DFT results

GGA-PBE gives L21 FeRu$_{2}$Sn (remark: doubtful: it includes the strain energy of another functional's geometry) an enthalpy of formation of 0.01 eV/atom. GGA-PBEsol predicts that the (001) surface plane of AsIr$_{2}$S$_{2}$Sb (P2$_{1}$, #4) (11.8-Å-thick slab) has a calculated smallest direct gap of 0.460 eV. LDA gives the (001) surface plane of BFe (Cmcm, #63) (4.4-Å-thick slab) a net spin moment of 0.72 μ_B/atom. GGA-PBE gives AlInN$_{4}$ScY (Pmm2, #25) a V/N of 12.2 Å3/atom. MACE-MPA-0 (machine-learned potential) gives the (010) surface plane of NbZn$_{2}$Zr (Amm2, #38) (9.5-Å-thick slab) a specific surface energy of 1.50 J/m². PET-OMAD-S+D3(BJ) (machine-learned potential) gives Al2Ga2SSeTe2 (P3m1, no. 156) a Voigt–Reuss–Hill shear modulus of 19.18 GPa, an E$_{VRH}$ of 48.84 GPa, a C$_{11}$ of 82.21 GPa, a C$_{12}$ of 24.76 GPa, a C$_{13}$ of 15.30 GPa and a C$_{33}$ of 56.22 GPa. LDA gives a nanosheet of rhombohedral Sb$_{2}$Se$_{3}$ (layer count 3) a conduction band minimum below the vacuum level of 5.27 eV. In the lab, Sb2Se3 (Pnma) shows an electron affinity of 4.15 eV. MACE-MPA-0 (machine-learned potential) gives a neutral Pt-site vacancy in PtTe$_{2}$ (P$\bar{3}$m1, #164) (27-atom cell, Pt-rich growth conditions) (remark: doubtful: it includes the strain energy of another functional's geometry) a ΔE$_{f}$ of 1.47 eV. LDA predicts that a nanosheet of Fe$_{2}$SSe (P4mm, #99) (1 monolayer) has an electronic DOS in a window of about ±0.2 eV centered on the Fermi energy of 0.623 states/eV per atom. LDA gives a nanosheet of Hf$_{2}$Se$_{5}$TeZr (Cm, #8) (layer count 2) (remark: doubtful) an electronic DOS in a window of about ±0.2 eV centered on the Fermi energy of 0.110 states/eV per atom. LDA gives the (100) surface plane of Ge$_{2}$LaNi$_{2}$ (I4/mmm, #139) (6.2-Å-thick slab) an electronic DOS in a window of about ±0.2 eV centered on the Fermi energy of 0.717 states/eV per atom. LDA predicts that a nanosheet of SSeSn (C2/m, #12) (layer count 2) has a cleavage energy E$_{cl}$ of 0.22 J/m². HSE06@PBE predicts that a sheet of SnGeSe2 (P21/m) (1 layer) has a calculated bandgap energy of 1.48 eV. r²SCAN predicts that a Cu substitutional on Co (4-fold site) in Co$_{5}$O$_{8}$ (F$\bar{4}$3m, #216) (site fraction 1/10) has a total spin magnetic moment of the cell of 7.992 μB and a maximum local spin moment of 2.823 μB. GGA-PBEsol gives HgSSeZn (R3m, #160) a calculated smallest direct gap of 0.231 eV. GGA-PBEsol predicts that Ge2IrNiPd2 (P4/nmm, no. 129) has a C$_{33}$ of 307.4 GPa and a C$_{44}$ of 25.27 GPa.